First-principles data

| Formula | Space group | Case | Method | Remark | Result |
|---|---|---|---|---|---|
| bare TiC(100) | - | ordered monolayer of the thiol C18H38S (R-SH → RS* + ½ H2, R = octadecyl), 5.36 molecules per nm², 1 per cell | rev-vdW-DF2 | not checked against measurements | monolayer formation energy per molecule from the uncoated substrate and the vapor (negative values favorable) -2.09 eV; grafting energy per unit area from the vapour onto the ungrafted surface (negative = favourable) -11.2 eV/nm²; substrate workfunction (WF) before SAM deposition 4.68 eV |
| zinc-blende InP | F-43m | C on P's site next to Se on P's site, in its lowest form at each charge | r2SCAN | - | Ω_rel at q = 0 -14.6 Å³; (dE_f/dε_∥)_min over orientations, (001) biaxial strain, tension positive, q = 0 51 meV/%; largest (most positive or least negative) strain derivative of the formation energy among defect orientations, (001) biaxial tension, q = 0 59 meV/%; strain sensitivity of the defect formation energy under [110] uniaxial tensile stress, signed minimum over orientations (q = 0) 21 meV/%; strain sensitivity of the defect formation energy under [110] uniaxial tensile stress, signed maximum over orientations (q = 0) 30 meV/% |
| orthorhombic HfO2 | Pca2_1 | H in an interstitial position neighboring a La-for-Hf substitution, charge -1, spin 1/2, about C1 symmetry, nucleus: La with 8 O at 2.26 to 3.02 Å and 1 H at 2.34 Å, part of the defect, 2.34 Å from the atom with the most spin | DD-PBE0 on HSE06 geometries | this charge is never the stable one; the electron may be partly the host's own | spin-up minus spin-down electron count in the atom's Voronoi cell 0.007 electrons |
| diamond(111) otherwise covered with H | - | reaction BH2* → BH* + H* (decomposition of an adsorbed fragment; the group's H moves to a surface C atom that is two bonds from its site) at two neighbouring top atoms (C-BH2 and bare C), 0.88 nm² cell | r2SCAN+rVV10 | - | change in the supercell dipole moment along the outward surface normal from the pre-reaction surface to the TS -0.04 e Å; surface-normal dipole change per cell (outward positive), from the surface before the step to the adsorbed products 0.01 e Å |
| tetragonal SrTiO3 | I4/mcm | Cd on Ti's site, net spin 1 μB at charge -1 and 0 μB at charge -2 | HSE06 | one charge is never the lowest (negative U); depends on the cell's size; may include a distortion of the host itself; from an extrapolated curve; such values missed their lab check | E_rel (q = -1, from the q = -2 geometry) 1.26 eV; HR factor, q = -1, starting at the q = -2 geometry 52 |
| carbon-depositing step CH3C(O)2CHC(C)O* → CH3C(O)2CHCO* + C* on the (100) face of rhodium | - | - | harmonic transition-state theory on r2SCAN+rVV10//rev-vdW-DF2 | the same calculation in rev-vdW-DF2 missed its lab check on barriers | lg(k_fwd/s⁻¹) at 200 °C 4.3; lg(k_fwd/s⁻¹) at 300 °C 6.0; lg(k_fwd/s⁻¹) at 400 °C 7.1; log10(k_rev/s⁻¹) at 300 °C, per site at unit coverages -5.2 |
| Ti2AlN | P63/mmc | Mn migration by the interstitial mechanism | PBEsol on r2SCAN geometries | - | local magnetic moment on Mn in the transition state 2.03 Bohr magnetons |
| AlN(10-10) (clean surface) | - | O atom (in C6O5W; bonded to C, and to Al of the surface; O-C 1.28 Å, O-surface Al 1.90 Å) of reacted W(CO)6 (split into C6O5W (on Al and N) and O (on Al)), coverage 1.08 per nm² | r2SCAN ΔSCF on r2SCAN+rVV10 geometries | its lab check passed, but had no case like this; other products may be lower | binding energy Eb of the oxygen 1s level with respect to the vacuum level of the surface without adsorbates (calibrated to one measured line) 536.91 eV |